Crystal & Symmetry & Method & Remark & E$_f$ [eV/atom] & observed \\
\hline
Cu$_2$Ga$_2$SO$_3$ & Cm & PBEsol & - & -1.01 & - \\
Na$_2$YScTe$_4$ & P2/m & PET-MAD-S 1.6+D3(BJ) (machine-learned potential) & - & -1.53 & - \\
TiNbCN & P$\bar{3}$m1 & r2SCAN & - & -1.02 & - \\
ZnSn2 & C2/m & HSE06 & doubtful: it includes the strain energy of another functional's geometry & 0.18 & - \\
ZrTi$_2$CdIn$_2$ & I4/mmm & HSE06 & - & -0.18 & - \\
GeSiC$_3$ & R$\bar{3}$m & SCAN+rVV10 & - & 0.42 & - \\
PbGe$_5$ & P$\bar{4}$m2 & HSE06 & - & 0.14 & - \\
Sc$_4$CSe$_3$ & Cmmm & WC & - & -1.55 & - \\
K$_2$S$_2$O$_5$ & P2$_1$/m & BLYP & doubtful: it includes the strain energy of another functional's geometry & -1.58 & formation enthalpy = -362.6 kcal/mol (298 K) \\
MgAl$_2$ZrO$_6$ & P$\bar{3}$m1 & HSE06 & doubtful: it includes the strain energy of another functional's geometry & -3.05 & - \\
SbGa3NAs3 & Pm & WC & doubtful: it includes the strain energy of another functional's geometry & 0.00 & - \\
MnRu$_2$Sn & Fm$\bar{3}$m & LDA & not the ground state & 0.01 & - \\
Sr$_2$Ag$_2$Al & Immm & r2SCAN & - & -0.29 & - \\
Co$_2$AlGe$_2$ & P$\bar{3}$m1 & r2SCAN & - & -0.19 & - \\
Pb$_4$SnSe$_2$Te$_3$ & R3m & LDA & doubtful: it includes the strain energy of another functional's geometry & -0.37 & - \\
ScCu$_4$Zn & F$\bar{4}$3m & PET-OMat-S (machine-learned potential) & - & -0.22 & - \\
GaGe2Sb & I-42d & r²SCAN+SOC & doubtful: it includes the strain energy of another functional's geometry & -0.01 & - \\
TaV$_3$O$_{10}$ & P1 & r2SCAN & - & -2.59 & - \\
NaRhSe$_2$ & P$\bar{3}$m1 & MS2 & - & -0.80 & - \\
Pb$_3$Zn$_2$S$_2$Te$_3$ & Cm & rev-vdW-DF2 & - & -0.43 & - \\
Zr$_2$Ir$_3$Cd$_2$ & R$\bar{3}$m & HSE06 & - & -0.64 & - \\
In$_3$NPAs & P3m1 & HSE06 & doubtful: it includes the strain energy of another functional's geometry & 0.00 & - \\
VTi2SiC4 & P3m1 & TM & doubtful: the cell isn't fully relaxed & -0.07 & - \\
LiPbIrH6 & F-43m & SevenNet-0 (machine-learned potential) & - & -0.24 & - \\
Ca$_2$LaO$_3$ & P$\bar{3}$m1 & HSE06 & - & -2.89 & - \\
AuAg & P$\bar{6}$m2 & TPSS & - & -0.03 & Ag0.5Au0.5 (alloy, Fm-3m): formation enthalpy = -0.95 kcal/mol, or -0.0412 eV/atom (solid solution) \\
Ba$_2$Au$_3$ & R$\bar{3}$m & MACE-MPA-0 (machine-learned potential) & - & -0.72 & - \\
Hf$_3$W$_2$ & R$\bar{3}$m & PBEsol & - & 0.05 & - \\
TiGeSi & P4/mmm & LDA & doubtful: it includes the strain energy of another functional's geometry & -0.38 & - \\
Ti2MoPd & Fm-3m & MS2 & - & -0.42 & - \\
HfNb$_2$TaC$_4$ & Pmm2 & OFR2 & - & -0.83 & - \\
ordered Ba$_{0.25}$Sr$_{0.75}$Te & P4/mmm & vdW-DF-cx & doubtful: it includes the strain energy of another functional's geometry & -1.78 & - \\